Computed values

formula & space group & functional & result \\
\hline
ordered Rb$_{1.5}$K$_{0.5}$TlCl$_{3}$ & C2/m & r2SCAN+rVV10 & first-neighbor distance r(K–Cl) 3.14 angstrom; first-neighbor distance r(Tl–Cl) 3.20 angstrom; first-neighbor distance r(Rb–Cl) 3.24 angstrom \\
BaCrSn2Cl8 & P-1 & r2SCAN+U+rVV10 & first-neighbor distance r(Cr–Cl) 2.41 angstrom; first-neighbor distance r(Sn–Cl) 2.56 angstrom; first-neighbor distance r(Ba–Cl) 2.99 angstrom \\